Simulation summary

bixbyite In2O3, pair made of a magnesium atom occupying an indium lattice site and a zirconium atom occupying an indium lattice site (MgIn–ZrIn), charge +1, spin 1/2, on the In site with 6 O at a mean 2.18 Å and the In site with 6 O at a mean 2.19 Å, about C1 symmetry, nucleus: In with 6 O at 2.12 to 2.32 Å, 4.82 Å from the atom with the most spin | HSE06 (remark: the isotropic part lacks core polarization) | smallest-magnitude principal value of the ¹¹⁵In hyperfine tensor: -52.7 MHz | intermediate-magnitude principal value of the ¹¹⁵In hyperfine tensor: -56.8 MHz | ¹¹⁵In hyperfine A-tensor eigenvalue with the largest absolute value: -57.1 MHz
wurtzite GaN (space group P63mc), In on Ga's site next to a vacancy of Ga, charge -2, spin 1/2, about Cs symmetry, nucleus: In with 4 N at 2.07 to 2.17 Å, part of the defect, 2.07 Å from the atom with the most spin | HSE06 (remark: the isotropic part lacks core polarization) | smallest-magnitude principal value of the ¹¹⁵In hyperfine tensor: -157 MHz | intermediate-magnitude principal value of the ¹¹⁵In hyperfine tensor: -160 MHz | ¹¹⁵In hyperfine A-tensor eigenvalue with the largest absolute value: -168 MHz
monoclinic InGaZnO4 (space group P2/m, no. 10), pair made of a tungsten atom occupying an indium lattice site and a zinc-on-gallium antisite defect (WIn–ZnGa), Ga and Zn ordered in rows, charge 0, spin 1, on the In site with 6 O at a mean 2.19 Å, about Cs symmetry, nucleus: In with 6 O at 2.14 to 2.24 Å, 3.34 Å from the atom with the most spin, mean of 2 alike | HSE06 (remark: sensitive to the k-mesh; the isotropic part lacks core polarization) | smallest-magnitude principal value of the ¹¹⁵In hyperfine tensor: 229 MHz | intermediate-magnitude principal value of the ¹¹⁵In hyperfine tensor: 230 MHz | ¹¹⁵In hyperfine A-tensor eigenvalue with the largest absolute value: 237 MHz
zinc-blende InP (space group F-43m), C on P's site next to P on In's site, charge 0, spin 1/2, about Cs symmetry, nucleus: In with 1 C at 2.32 Å and 3 P at 2.58 to 2.61 Å, 5.98 Å from the atom with the most spin | HSE06 (remark: the isotropic part lacks core polarization) | smallest-magnitude principal value of the ¹¹⁵In hyperfine tensor: 310 MHz | intermediate-magnitude principal value of the ¹¹⁵In hyperfine tensor: 314 MHz | ¹¹⁵In hyperfine A-tensor eigenvalue with the largest absolute value: 338 MHz